When the reaction AlCl3(g) → AlCl2* + Cl* (dissociative adsorption) at the two atoms of one dimer (bare Si and bare Si) on otherwise H-covered 3C-SiC(001)-2×1 (1.52 nm² cell) is calculated with r²SCAN+rVV10 (remark: the saddle covers only a later part of the step), the Al-Si distance at the transition state (a bond that the reaction forms) is 2.45 Å, the Cl-Si distance at the transition state (a bond that the reaction forms) is 2.10 Å, the Al-Cl distance at the transition state (a bond that the reaction breaks) is 3.24 Å and the lower bound on the transition state's imaginary frequency is 29 cm-1.